Task: estimate the DD-PBE0 on HSE06 geometries result for a missing boron atom in h-boron nitride (P6$_{3}$/mmc, No. 194) (at the measured lattice, charge 0, spin 1/2, about C2v symmetry, nucleus: B with 3 N at 1.41 to 1.46 Å, 2.96 Å from the atom with the most spin, mean of 2 alike) (remark: may be spin-contaminated).
Answer: isotropic ¹¹B hyperfine coupling a 8.11 MHz, axial ¹¹B hyperfine coupling b (A∥ = a + 2b) -6.36 MHz, quadrupole coupling eQVzz/h of ¹¹B 3.49 MHz and net spin on the atom (in its Voronoi cell) -0.006 electrons